DFT results

GdCuAs2 (P4/nmm), (100) surface, 5.9 Å film by PBE => mean distance to the nearest neighbour 2.626 Å, distance between the film's outermost nuclei 4.494 Å, shortest distance between two atoms 2.379 Å
Ta₂NbC₃ (100) (C2/m), d_slab = 20.0 Å by PBEsol => mean distance to the nearest neighbour 2.176 Å, distance between the film's outermost nuclei 17.86 Å, shortest distance between two atoms 2.070 Å
Tc (001) (Fm-3m), d_slab = 15.5 Å by PBE => mean distance to the nearest neighbour 2.680 Å, distance between the film's outermost nuclei 13.32 Å, shortest distance between two atoms 2.628 Å
SiC (P63/mmc), (10-10) surface, 4.9 Å film by PBEsol => mean distance to the nearest neighbour 1.971 Å, distance between the film's outermost nuclei 3.876 Å, shortest distance between two atoms 1.959 Å
TaMoCo2 (Pmmm), (110) surface, 8.6 Å film by PBEsol => mean distance to the nearest neighbour 2.505 Å, distance between the film's outermost nuclei 6.583 Å, shortest distance between two atoms 2.482 Å
In₂Ga (010) (Fmmm), d_slab = 7.2 Å by PBEsol => mean distance to the nearest neighbour 3.010 Å, distance between the film's outermost nuclei 4.998 Å, shortest distance between two atoms 2.978 Å
YCl₃ (C2/m), 2D sheet, 1-layer slab by r²SCAN+D3(BJ) => mean distance to the nearest neighbour 2.643 Å, height between the outermost atoms 2.966 Å, lattice constant a 6.846 Å
BaSn (Cmcm), (001) surface, 9.5 Å film by PBE => mean distance to the nearest neighbour 3.305 Å, distance between the film's outermost nuclei 7.415 Å, shortest distance between two atoms 2.917 Å
Ni3In2Bi2 (C2/m), (110) surface, 8.0 Å film by PBE => mean distance to the nearest neighbour 2.631 Å, distance between the film's outermost nuclei 7.188 Å, shortest distance between two atoms 2.574 Å
In₂GaP₃ (11-20) (P3m1), d_slab = 4.1 Å by PBEsol => mean distance to the nearest neighbour 2.390 Å, distance between the film's outermost nuclei 2.656 Å, shortest distance between two atoms 2.288 Å
ZrTiSe₄ (P2/m), 2D sheet, N = 3 layers by PBE+D3(BJ) => mean distance to the nearest neighbour 2.587 Å, height between the outermost atoms 15.18 Å, mean spacing of the layers 5.977 Å
Cs₂AgGaCl₆ (11-20) (P-3m1), d_slab = 11.1 Å by PBE => mean distance to the nearest neighbour 2.617 Å, distance between the film's outermost nuclei 10.82 Å, shortest distance between two atoms 2.386 Å
Fe₃MnPtNi (110) (P4mm), d_slab = 7.2 Å by PBEsol (remark: doubtful) => mean distance to the nearest neighbour 2.442 Å, distance between the film's outermost nuclei 5.714 Å, shortest distance between two atoms 2.364 Å
CoNiGeSi (001) (P2₁), d_slab = 4.6 Å by PBE => mean distance to the nearest neighbour 2.351 Å, distance between the film's outermost nuclei 3.288 Å, shortest distance between two atoms 2.299 Å
InGaAl2N4 (I-4), (100) surface, 9.1 Å film by PBEsol => mean distance to the nearest neighbour 1.870 Å, distance between the film's outermost nuclei 8.296 Å, shortest distance between two atoms 1.465 Å
PtPdZn₂ (110) (Pmmm), d_slab = 8.7 Å by PBEsol => mean distance to the nearest neighbour 2.594 Å, distance between the film's outermost nuclei 6.837 Å, shortest distance between two atoms 2.560 Å
ZnWO₄ (001) (P2/c), d_slab = 5.0 Å by PBE => mean distance to the nearest neighbour 1.818 Å, distance between the film's outermost nuclei 4.270 Å, shortest distance between two atoms 1.797 Å
TaNiB₂ (001) (Pnma), d_slab = 8.1 Å by r²SCAN => mean distance to the nearest neighbour 1.979 Å, distance between the film's outermost nuclei 6.755 Å, shortest distance between two atoms 1.701 Å
AlVC₂ (11-20) (P3m1), d_slab = 8.5 Å by PBE => mean distance to the nearest neighbour 1.894 Å, distance between the film's outermost nuclei 7.032 Å, shortest distance between two atoms 1.783 Å
Co₆Pd (100) (C2/m), d_slab = 8.4 Å by PBE => mean distance to the nearest neighbour 2.429 Å, distance between the film's outermost nuclei 7.649 Å, shortest distance between two atoms 2.362 Å
4Ha-NbSe₂, 2D sheet, N = 5 layers by PBE+D3(BJ) => mean distance to the nearest neighbour 2.591 Å, height between the outermost atoms 28.00 Å, mean spacing of the layers 6.154 Å
FeSe (P4/nmm), 2D sheet, N = 2 layers by rev-vdW-DF2 (remark: doubtful) => mean distance to the nearest neighbour 2.299 Å, height between the outermost atoms 8.315 Å, mean spacing of the layers 5.503 Å
In3NPAs (P3m1), (11-20) surface, 4.0 Å film by r²SCAN => mean distance to the nearest neighbour 2.303 Å, distance between the film's outermost nuclei 2.941 Å, shortest distance between two atoms 2.068 Å
WMoTe₃Se, 2D sheet by PBEsol => mean distance to the nearest neighbour 2.634 Å, height between the outermost atoms 3.929 Å, lattice constant a 3.362 Å, lattice constant b 6.238 Å, mean distance from Te to its 3 nearest neighbours 2.766 Å, mean distance from Se to its 3 nearest neighbours 2.509 Å